Formula & Symmetry & System & Functional & Remark & Surface energy [J/m2] \\
\hline
wurtzite CdS(10$\bar{1}$0) slab & - & d$_{slab}$ = 10.9 Å & MACE-MPA-0 (machine-learned potential) & - & 0.29 \\
K$_2$TiF$_6$(10$\bar{1}$0) slab & #164 & d$_{slab}$ = 5.0 Å & PET-MAD-S 1.6 (machine-learned potential) & - & 0.31 \\
Cd2AsBr(11-20) surface & P3m1 & film 4.5 angstroms in thickness & PET-MAD-S 1.6 (machine-learned potential) & - & 0.20 \\
cubic Ag$_2$O(111) slab & #224 & d$_{slab}$ = 10.9 Å & WC & doubtful: it includes the strain energy of another functional's geometry & 0.64 \\